DFT results

## GdAgSi (P-62m), (10-10) surface, 12.1 Å film
PBEsol results
surface energy γ: 1.6 J/m²

## C2HfNTi2(1 1 0) (I4mm, tetragonal), 8.8-Å-thick slab
MS-PBEl results
remark: doubtful: it includes the strain energy of another functional's geometry
surface energy γ: 1.4 J/m²

## AsISr2(11-20) (R-3m, rhombohedral), 9.1-Å-thick slab
r²SCAN results
surface energy γ: 0.7 J/m²

## AlLaZn(1 0 0) (Imm2, orthorhombic), 4.6-Å-thick slab
HSE06 results
remark: doubtful: it includes the strain energy of another functional's geometry
surface energy γ: 1.2 J/m²

## Co2RhSc3(1 1 0) (P4/mmm, tetragonal), 8.8-Å-thick slab
MACE-MPA-0 (machine-learned potential) results
surface energy γ: 1.6 J/m²

## HfLaO6Sb(11-20) (P312, trigonal), 8.1-Å-thick slab
r²SCAN results
surface energy γ: 1.4 J/m²

## Sb5SeY6(0 1 0) (C2/m, monoclinic), 12.8-Å-thick slab
HSE06 results
remark: doubtful: it includes the strain energy of another functional's geometry
surface energy γ: 1.2 J/m²

## CoPt2Cu (R-3m), (11-20) surface, 13.4 Å film
BEEF-vdW results
remark: doubtful: it includes the strain energy of another functional's geometry
surface energy γ: 1.8 J/m²

## Ag3Au4Pd(1 0 0) (I4/mmm, tetragonal), 10.1-Å-thick slab
HSE06 results
remark: doubtful: it includes the strain energy of another functional's geometry
surface energy γ: 1.0 J/m²

## CoRh(0 0 1) (I4_1/amd, tetragonal), 12.9-Å-thick slab
HSE06 results
remark: doubtful: it includes the strain energy of another functional's geometry
surface energy γ: 1.9 J/m²

## La3IrNi2Zn3 (P-62m), (10-10) surface, 12.3 Å film
PBEsol results
surface energy γ: 1.2 J/m²

## In2PSb(0 1 0) (Cm, monoclinic), 6.6-Å-thick slab
r²SCAN results
surface energy γ: 0.6 J/m²

## Ti2V4W3(0001) (P-3m1, trigonal), 8.0-Å-thick slab
HSEsol results
remark: doubtful: it includes the strain energy of another functional's geometry
surface energy γ: 3.2 J/m²

## Re4Si2Y(0 0 1) (P4_2/mnm, tetragonal), 6.2-Å-thick slab
r²SCAN results
surface energy γ: 3.0 J/m²

## Au5Cu(1 1 0) (P4/mmm, tetragonal), 4.0-Å-thick slab
PBEsol results
surface energy γ: 1.3 J/m²

## La2PdRh2(1 0 0) (P4/mbm, tetragonal), 11.0-Å-thick slab
optB86b-vdW results
remark: doubtful: it includes the strain energy of another functional's geometry
surface energy γ: 1.3 J/m²

## Ca5Pd2 (C2/c), (001) surface, 11.3 Å film
r²SCAN-L results
remark: doubtful: it includes the strain energy of another functional's geometry
surface energy γ: 0.7 J/m²

## Ga2HfZn2(1 1 0) (Cmcm, orthorhombic), 7.6-Å-thick slab
optPBE-vdW results
remark: doubtful: it includes the strain energy of another functional's geometry
surface energy γ: 1.4 J/m²

## W2NiP3 (C2/m), (100) surface, 18.2 Å film
rev-vdW-DF2 results
remark: doubtful: it includes the strain energy of another functional's geometry
surface energy γ: 2.2 J/m²

## AgAl2Cu4Ni(11-20) (R3m, rhombohedral), 10.3-Å-thick slab
PBEsol results
surface energy γ: 1.5 J/m²

## Mg4Sn3Zn(1 1 0) (P4/mmm, tetragonal), 11.3-Å-thick slab
N12 results
remark: doubtful: it includes the strain energy of another functional's geometry
surface energy γ: 0.7 J/m²

## O6Ti2W(10-10) (P-31m, trigonal), 12.9-Å-thick slab
PET-OMat-S (machine-learned potential) results
surface energy γ: 1.4 J/m²

## Au3InSn(1 0 0) (Pmmn, orthorhombic), 5.5-Å-thick slab
BLYP results
remark: doubtful: it includes the strain energy of another functional's geometry
surface energy γ: 0.4 J/m²

## TiZn6Zr5(0 1 0) (Cmmm, orthorhombic), 20.7-Å-thick slab
HSE06 results
remark: doubtful: it includes the strain energy of another functional's geometry
surface energy γ: 1.9 J/m²